N2O/In0.5Ga0.5As(110) adsorption system with a bare substrate, undissociated, 0.69 molecules/nm²
functional: r2SCAN+rVV10
remark: the alloy is an ordered stand-in
shortest interfacial N-In bond, adsorbate N to substrate In: 2.67 Å
largest change in N-O bond length on adsorption: -0.009 Å
largest N-N bond length change, adsorbed minus free molecule: 0.000 Å

Ti(NMe2)4 adsorbed on bare bixbyite In2O3(111), undissociated, 0.56 molecules/nm²
functional: r2SCAN+rVV10
shortest interfacial N-In bond, adsorbate N to substrate In: 2.28 Å
shortest interfacial Ti-O bond, adsorbate Ti to substrate O: 2.13 Å
largest change in Ti-N bond length on adsorption: 0.207 Å
largest change in C-N bond length on adsorption: 0.028 Å